Calculated properties

Compound & Symmetry & System & Functional & Remark & Result & expt. \\
\hline
cubic BaNbO$_{3}$ & - & - & phonons alone in r²SCAN, at 300 K & - & r2SCAN electron mean free path at 300 K, including any spin-orbit correction 16.0 nm; intrinsic (phonon-limited) resistivity ρ$_{e}$-ph at T = 300 K (r²SCAN plus SOC correction, if any) 9.94 uOhm cm & - \\
HfPtSn & F-43m, cubic & - & an optimally tuned hybrid with spin-orbit coupling & - & calculated electronic band gap 1.12 eV & - \\
ordered Ga$_{0.25}$Al$_{0.75}$N & Pm, monoclinic & - & DFT-r2SCAN & - & lattice thermal conductivity along the a axis at 300 K from the Boltzmann transport equation with r2SCAN 123.14 W/m-K; component of the lattice thermal conductivity tensor along b at 300 K (DFT-r2SCAN, BTE) 174.80 W/m-K; c-axis lattice thermal conductivity at 300 K from the Boltzmann transport equation with r2SCAN 130.66 W/m-K; phonon mean free path at 50% cumulative lattice thermal conductivity at 300 K (BTE, r2SCAN) 517.1 nm; mean κ$_{lat}$ at 300 K with no phonon–isotope scattering (r2SCAN phonon BTE) 148.45 W/m-K; proportion of heat-carrying phonon scattering due to four-phonon interactions in an r2SCAN BTE calculation at 300 K 1.9 % & - \\
SiAsSe & P-1, triclinic & - & r²SCAN+rVV10 & - & crystallographic density D$_{x}$ 4.02 g/cm3; E$_{hull}$ (compound itself excluded from the hull) 63 meV per atom; atomisation energy per atom 3.78 eV per atom & - \\
LaRh$_{3}$Ge$_{2}$ & P6$_{3}$/mmc, hexagonal & - & DFT-r2SCAN & - & crystallographic density D$_{x}$ 9.28 g/cm3; E$_{hull}$ (compound itself excluded from the hull) 125 meV per atom; atomisation energy per atom 5.45 eV per atom; electronic DOS g(E$_{F}$) 0.51 per eV per atom & - \\
goldmanite (Ca$_{3}$V$_{2}$Si$_{3}$O$_{12}$) & - & - & r²SCAN+U & the magnetic order is undecided & largest atomic magnetic moment 1.56 μ_B; magnetization 0.21 T; energy of the lowest non-ferromagnetic order relative to the ferromagnetic state 0.0 meV per magnetic atom & - \\
Cu$_{4}$CdZnSn$_{2}$S$_{8}$ & P-42m, tetragonal & - & DFT-HSE06 & - & calculated electronic band gap 1.14 eV & - \\
YAlGeO5 & Pbam & - & DFT-r2SCAN & - & modulus of rigidity 110 GPa; Young's modulus E 279 GPa & - \\
DyAlGe & Cmcm, orthorhombic & - & DFT-PBEsol & - & resistivity ρ at 300 K 19.6 uOhm cm & - \\
CrOF & Pmn21 & - & r²SCAN+U & - & crystallographic density D$_{x}$ 4.57 g/cm3; E$_{hull}$ (compound itself excluded from the hull) 86 meV per atom & - \\
fcc palladium(331) surface & - & - & DFT-r2SCAN & - & work function φ 4.87 eV & Pd (Fm-3m): work function = 5.1 eV \\
NbVCo & Amm2, orthorhombic & - & DFT-r2SCAN & - & spectral width of the hyperbolic region 0.00 eV; C* (CIE L*C*h) 1; L* colour parameter 82.6; colour coordinate a* 0.00; CIELAB b* 1; minimum plasma frequency over polarization directions 1.62 eV & - \\
Cr3Si-type Nb$_{3}$Sb & - & - & the Boltzmann equation for a metal (on r²SCAN's electron-phonon coupling, with PBEsol's spin-orbit correction) & - & r2SCAN electron mean free path at 300 K, including any spin-orbit correction 5.0 nm; intrinsic (phonon-limited) resistivity ρ$_{e}$-ph at T = 300 K (r²SCAN plus SOC correction, if any) 74.01 uOhm cm; electrical resistivity of a square nanowire 8 nm wide at 300 K (r2SCAN, with any SOC correction) 103.7 uOhm cm; Drude transport lifetime τ$_{tr}$ at T = 300 K 12.67 fs; resistivity anisotropy ρ$_{max}$/ρ$_{min}$ (r2SCAN, with any spin-orbit correction) 1.00; minimum over directions of the phonon-limited resistivity ρ at 300 K (r2SCAN, with SOC correction if any) 74.01 uOhm cm & - \\
Zn$_{3}$SeS$_{2}$ & Cc, monoclinic & - & AMSET without the carriers' screening of phonons (r²SCAN's bands fitted to HSE06's, with spin-orbit coupling) & - & fraction of electron scattering due to polar phonons in the pure crystal at 900 K 95 %; AMSET n-type PF_best/PF_worst at 900 K and the optimal doping for the best axis 1.0; maximum n-type power factor along the best axis at 900 K (AMSET) 4.7 μW/(cm K²); electrical conductivity σ calculated with AMSET for 10¹⁹ cm⁻³ electron doping at 900 K 77 S/cm; μ$_{n}$ from AMSET at 900 K and 10¹⁹ electrons/cm³ 48 cm² V⁻¹ s⁻¹ & - \\
B2 ScPt & Pm-3m & (211) surface & DFT-PBEsol & - & work function φ 3.49 eV & - \\
AlGeO3 & P-31m & - & DFT-r2SCAN & - & lattice thermal conductivity along the a axis at 300 K from the Boltzmann transport equation with r2SCAN 50.53 W/m-K; component of the lattice thermal conductivity tensor along b at 300 K (DFT-r2SCAN, BTE) 50.53 W/m-K; c-axis lattice thermal conductivity at 300 K from the Boltzmann transport equation with r2SCAN 33.06 W/m-K; phonon mean free path at 50% cumulative lattice thermal conductivity at 300 K (BTE, r2SCAN) 207.7 nm; mean κ$_{lat}$ at 300 K with no phonon–isotope scattering (r2SCAN phonon BTE) 46.38 W/m-K; proportion of heat-carrying phonon scattering due to four-phonon interactions in an r2SCAN BTE calculation at 300 K 2.0 % & - \\